At the r²SCAN on r²SCAN+rVV10 geometries level, an unsupported 6-cation-layer (100) slab cleaved from ferroelectric o-ZrO2 (Pca21) (polar axis ∥ c, uncapped, 1×2 cell, Zr-site Ba doping in the first subsurface cation plane, 1 Ba and 1 O vacancy per 51 Å²) (remark: not checked against measurements; includes a lasting rearrangement of the host) shows an E_sol per Ba (rocksalt BaO → monoclinic ZrO2) of 0.883 eV per Ba and a dopant-induced shift in the vacuum-level step ΔE_vac (dopant side minus far side) of 0.00 eV.
According to one-shot HSE06 on r²SCAN+rVV10 orbitals and geometries, a free-standing (001) slab of monoclinic (P21/c) Hf0.5Zr0.5O2 with 6 cation layers (layer-ordered Hf/Zr, (2×1) surface cell, no adsorbates, 1 Ba on Hf sites with 1 O vacancy per 53 Å² cell, dopants in the first cation layer on the face with the lower pre-doping vacuum level) (remark: not checked against measurements; includes a lasting rearrangement of the host) has an E_sol per Ba (rocksalt BaO → monoclinic HfO2) of -1.680 eV per Ba.